Computed values

reaction Ru(dmbd)(CO)3* + O* → Ru(dmbd)(CO)2* + CO2* on Ru(10-11), dmbd: 2,3-dimethylbutadiene | optB88-vdW//rev-vdW-DF2 (remark: this method puts whole depositions too far uphill) | reaction energy relative to isolated adsorbed species, without coadsorbate interactions 0.67 eV
gas-phase reaction TiCp2Cl2 → TiCp2Cl + Cl | a collision-limit estimate on PBE0-D3(BJ) (remark: not checked against measurements) | log10 k_∞ (s⁻¹), upper bound, 200 °C -15.4 | log10 k_∞ (s⁻¹), upper bound, 300 °C -9.7 | log10 k_∞ (s⁻¹), upper bound, 400 °C -5.7
reaction TaCl₄(NH₂)(g) + e⁻ → TaCl₃(NH₂)(g) + Cl⁻(g) | ωB97M-V//ωB97X-D3(BJ) (remark: not checked against measurements) | 0 K thermochemical threshold energy 0.25 eV
Mo(cyclo[CCHCHCHCHCH]) adsorbed on Si-terminated hexagonal MoSi2(10-11) | rev-vdW-DF2 | net Bader charge of the adsorbate -0.34 e | adsorption-induced work function shift Δφ for a surface area of 1.07 nm² per adsorbate -1.06 eV | top harmonic vibrational frequency of the adsorbed species 3110 cm⁻¹